Compound & Symmetry & System & Method & Result & experiment \\
\hline
hexagonal GeSb₄Te₇ & P-3m1 & - & r2SCAN-L & calculated bandgap energy 0.37 eV & GeSb4Te7 (amorphous): optical gap = 0.5 eV (film, optical transmission) \\
LuAg₄ & I4/m & - & r2SCAN & bulk modulus 98 GPa & - \\
CsTlMnCl₄Br₂ & I-4m2 & - & PBEsol+SOC & largest local spin magnetic moment μ_spin 2.911 μ_B; maximum magnitude of the site-projected orbital moment 0.005 μ_B & - \\
HfPt₂S₆ & C2/m & - & GLLB-SC & electron band mass 0.62 m_0 & - \\
Pd₃Sn₄ & C2/m & - & r2SCAN & formation enthalpy -0.43 eV/atom & - \\
Sn₃Hg₃Se₅Te & P3m1 & - & MACE-MPA-0 (machine-learned potential) & volume 26.7 A^3/atom & - \\
GeSe & P6₃/mmc & +1.2% biaxial strain in the (10-10) plane & HSE06 & calculated bandgap energy 0.00 eV & unstrained GeSe (orthorhombic, Pnma): band gap = 1.16 eV \\
GeBi₂Sb₂Te₇ & P-3m1 & - & r2SCAN & m_h* (harmonic average over directions) 0.108 m_0 & - \\